* PtAg2Hg2Cu3 in Pmmm: PBEsol (remark: doubtful: the cell and its end members may not have kept one structure) PtHg4Cu3–PtAg4Cu3 mixing energy (Pmmm endmembers as reference) -27.27 meV atom⁻¹
* NiAu3 in P4/mmm, Li_Au center (next to 12 Au), 1 in 24: PET-OMat-S (machine-learned potential) energy of substitution -1.40 eV